Calculated properties

| Compound | Space group | Functional | Total magnetic moment per atom [μ_B/atom] |
|---|---|---|---|
| hexagonal NaTlTe2 | #194 | r2SCAN+rVV10 | 0.00 |
| Cr4Sb3AsO16 | Pmm2 | r2SCAN+U | 0.00 |
| monoclinic LaThPSe3 | #11 | r2SCAN+rVV10 | 0.00 |
| tetragonal Cs2AgCl4 | #123 | r2SCAN+rVV10 | 0.00 |
| orthorhombic sodium antimonate | #70 | r2SCAN | 0.00 |
| cubic perovskite AgZnF3 | - | HSE06 | 0.00 |
| tetragonal Na2Ba2SnO5 | #115 | r2SCAN | 0.00 |
| tetragonal MnTlAs | #139 | r2SCAN | 0.00 |
| trigonal CrRhPt2 | #152 | r2SCAN | 0.60 |
| MnSnO2(OH)2 | Pc | r2SCAN+rVV10 | 0.00 |
| rhombohedral CdPoO3 | #148 | r2SCAN+rVV10 | 0.00 |
| ThPtGe | P63mc | r2SCAN | 0.00 |
| MgMnO2 | P4/mmm | r2SCAN+U | 0.00 |
| trigonal SrMn2Sb2 | #164 | r2SCAN+rVV10 | 0.00 |
| NaBF4 | I-42m | r2SCAN | 0.00 |
| Fe2NiRh4Sn | I4/mmm | r2SCAN | 1.24 |
| monoclinic Ni2BeSi | #4 | r2SCAN | 0.00 |
| monoclinic Ba3NiC2(CN)2 | #11 | PBE | 0.00 |
| tetragonal Cs2ZnSi2As4 | #132 | r2SCAN+rVV10 | 0.00 |
| MnIrZn | I4mm | r2SCAN | 0.00 |
| rhombohedral ordered Cs0.5Rb0.5SrF3 | #146 | PBE | 0.00 |
| AgHg2GaSe4 | I-42m | r2SCAN+rVV10 | 0.00 |
| monoclinic Mn5RuO8 | #12 | r2SCAN | 0.00 |
| NiSnO2(OH)2 | P21 | LDA | 0.00 |